With PET-OMat-S (machine-learned potential), we obtain for Ni3Cu2Ga (space group P-3m1) (remark: doubtful: the cell is unstable against strain in DFT) an elastic constant C11 of 287.6 GPa, an elastic constant C12 of 131.2 GPa, an elastic constant C13 of 87.61 GPa, an elastic constant C33 of 326.1 GPa and an elastic constant C44 of 37.44 GPa. Calculations on tetragonal Zr4NiAg (space group #124) with PET-OMat-S (machine-learned potential) yield an elastic constant C11 of 121.9 GPa, an elastic constant C12 of 102.6 GPa, an elastic constant C13 of 83.19 GPa, an elastic constant C33 of 144.3 GPa and an elastic constant C44 of 24.07 GPa. With SevenNet-0 (machine-learned potential), we obtain for tetragonal AgO (space group #131) an elastic constant C11 of 90.46 GPa, an elastic constant C12 of 93.73 GPa, an elastic constant C13 of 94.53 GPa, an elastic constant C33 of 206.6 GPa and an elastic constant C44 of 10.41 GPa. Calculations on PtNi3 (space group R-3m) with r²SCAN (remark: doubtful: a label or description may not fit the structure that was computed) yield an elastic constant C11 of 359.3 GPa, an elastic constant C12 of 165.3 GPa, an elastic constant C13 of 144.9 GPa, an elastic constant C33 of 372.0 GPa and an elastic constant C44 of 80.58 GPa. With PBEsol, we obtain for tetragonal NaGaTe2 (space group #122) an elastic constant C11 of 46.85 GPa, an elastic constant C12 of 21.31 GPa, an elastic constant C13 of 20.07 GPa, an elastic constant C33 of 17.96 GPa and an elastic constant C44 of 10.51 GPa. Calculations on tetragonal PdIn4 (space group #125) with MACE-MPA-0 (machine-learned potential) yield an elastic constant C11 of 62.84 GPa, an elastic constant C12 of 37.33 GPa, an elastic constant C13 of 34.32 GPa, an elastic constant C33 of 48.86 GPa and an elastic constant C44 of 0.29 GPa. With PBEsol, we obtain for hexagonal Cs3AuO (space group #194) an elastic constant C11 of 22.33 GPa, an elastic constant C12 of 7.11 GPa, an elastic constant C13 of 3.37 GPa, an elastic constant C33 of 27.75 GPa and an elastic constant C44 of -0.30 GPa. Calculations on tetragonal CaRuC (space group #129) with HSE06 (remark: doubtful) yield an elastic constant C11 of 199.5 GPa, an elastic constant C12 of 78.46 GPa and a Poisson's ratio (Hill average) of 0.227.